Simulation summary

Sr2LaBiO6 (space group P21/c); Boltzmann equation in r2SCAN+rVV10; share of the lattice thermal conductivity that is tunnelling between modes at 300 K by the Boltzmann equation in r2SCAN: 21.02 %; ratio of the lattice thermal conductivity in r2SCAN with dispersion forces at 300 K in the best direction to that in the worst: 1.13; lattice thermal conductivity in r2SCAN with dispersion forces at 300 K in the worst direction: 2.00 W/(m K); mean width of the phonons, as a share of their frequency, in r2SCAN with dispersion forces at 300 K: 4.1 %; mean lattice thermal conductivity at 300 K by the Boltzmann equation in r2SCAN: 2.10 W/(m K)
Fe6Ge2B (space group No. 189); time-dependent r2SCAN; main peak of electron energy loss by TDDFT: 22.0 eV